First-principles data

* ZrAsBr, two-dimensional crystal, bilayer, 180° twist, As on top of As: PBE+D3(BJ) theoretical band gap 0.86 eV